Simulation summary

GeSi3 (C2/m), neutral Si interstitial, 32-atom cell, Ge-rich; SCAN (remark: doubtful: it includes the strain energy of another functional's geometry); defect formation energy 4.29 eV
cubic Na₃AgIn₂ (Fd3̄m), neutral antisite Na on the In sublattice, 24-atom cell, from the pure elements; LDA (remark: doubtful: it includes the strain energy of another functional's geometry); defect formation energy 0.57 eV
Cd4Hg2S3Se3 (P1), neutral Se vacancy (next to 3 Cd and 1 Hg), 24-atom cell, from the pure elements; MACE-MPA-0+D3(BJ) (machine-learned potential); defect formation energy 2.03 eV
WTe₂, neutral antisite Te on the W sublattice in a sheet, 36-atom cell, W-rich; PBEsol; defect formation energy 3.49 eV
orthorhombic NiFe (Fmmm), neutral Ni vacancy defect (next to 7 Fe and 5 Ni), 32-atom cell, Ni-rich; PET-OMat-S (machine-learned potential); defect formation energy 1.70 eV
rhombohedral NaLiClBr (R3m), neutral Li vacancy defect, 28-atom cell, from the pure elements; AM05 (remark: doubtful: it includes the strain energy of another functional's geometry); defect formation energy 4.13 eV
rhombohedral Ti₂RuNiSi₂ (R3̄m), neutral native Ni interstitial, 24-atom cell, from the pure elements; LDA; defect formation energy -0.63 eV
trigonal Sn₂SiGe₃ (P3m1), neutral Ge vacancy defect (next to 1 Ge and 3 Sn), 24-atom cell, from the pure elements; SevenNet-0 (machine-learned potential); defect formation energy 0.55 eV
rhombohedral YSc₅In₂N₈ (R3m), neutral antisite Sc on the In sublattice (site 2 of 2), 48-atom cell, from the pure elements; r2SCAN; defect formation energy -4.48 eV
orthorhombic CrCS (Pmn2₁), neutral Cr vacancy defect, 24-atom cell, from the pure elements; PBEsol; defect formation energy 2.43 eV
orthorhombic InGaAlAs₃ (Pmm2), neutral antisite Ga on the In sublattice (site 2 of 2), 24-atom cell, from the pure elements; r2SCAN (remark: doubtful: it includes the strain energy of another functional's geometry); defect formation energy -0.17 eV
α-PbO, neutral Li in an interstitial position, 32-atom cell, Pb-rich; PBE (remark: doubtful: it includes the strain energy of another functional's geometry); defect formation energy 0.28 eV